A15 Ta3Ge (space group Pm-3n)
functional: DFT (r2SCAN)
absorption cross section per unit volume of a small sphere in water from 400 to 700 nm: 11 μm²/μm³
absorption cross section per unit volume of a small sphere in water from 700 to 1350 nm: 4.3 μm²/μm³

Co2Si(P2O7)2 (space group C2/c)
functional: r²SCAN+U
occupation n_2p per O atom: 5.0
VBM-referenced center of mass of the occupied O 2p partial DOS: -4.13 eV

RbCaAcCl6 (space group P-31c)
functional: r²SCAN+rVV10
E_hull: 100 meV per atom
atomization energy per atom: 4.33 eV atom⁻¹
mass per unit volume: 3.01 g/cm^3
ΔEf with SOC: -2.685 eV atom⁻¹

ZrTaFe2 (space group P4/mmm)
functional: DFT (r2SCAN)
EFG Vzz (Zr): -4.41 ×10²¹ V/m²
ηQ(Zr): 0.60
absolute value of the nuclear quadrupole coupling constant of zirconium: 18.8 MHz
highest ν_NQR(Zr): 5.31 MHz
EFG Vzz (Ta): -5.17 ×10²¹ V/m²
ηQ(Ta): 0.27

Sr2EuReO6 (space group P21/c)
functional: DFT (r2SCAN)
shortest Re–O bond length: 1.93 Å
shortest Eu–O bond length: 2.34 Å
shortest Sr–O bond length: 2.51 Å

Sc4MnAg3 (space group P4/mmm)
functional: DFT (r2SCAN)
occupation n_3d per Sc atom: 1.9
centre of gravity of the occupied Sc 3d states with respect to the Fermi energy: -1.61 eV
occupation n_3d per Mn atom: 5.5
centre of gravity of the occupied Mn 3d states with respect to the Fermi energy: -3.11 eV
occupation n_4d per Ag atom: 9.7
centre of gravity of the occupied Ag 4d states with respect to the Fermi energy: -5.34 eV

Ba2BN2Br (space group R-3m)
functional: r²SCAN+rVV10
occupation n_4p per Br atom: 5.7
VBM-referenced center of mass of the occupied Br 4p partial DOS: -3.26 eV

Na3Ba2US6 (space group C2/m)
functional: r²SCAN+rVV10 shifted to the HSE06 gap
threshold energy for direct absorption of 1 per micrometer: 3.27 eV
calculated energy difference ΔE (absorption onset minus band gap): 0.50 eV
threshold energy for direct absorption of 10 per micrometer: 3.57 eV
589 nm absorption coefficient due to k-conserving transitions: 0.00 per μm
ideal PCE at 0.5 μm absorber thickness (direct transitions only): 2.9 %

MgZn2Ga3 (space group Cmmm)
functional: DFT (r2SCAN)
average Bader charge of Mg: 1.59 e
average Bader charge of Zn: -0.13 e
average Bader charge of Ga: -0.44 e

LaPd4Te2 (space group P42/mnm)
functional: DFT (r2SCAN)
ε2^inter(3 eV): 12
ε2^inter(5 eV): 6.1

K3DyY2S6 (space group C2/m)
functional: r²SCAN+rVV10
E(VB) − E(VB−1): 0.00 eV

Li5Tl2 (space group R-3m)
functional: DFT (r2SCAN)
shortest Li–Tl bond length: 2.81 Å
smallest lithium–lithium separation d_min: 2.84 Å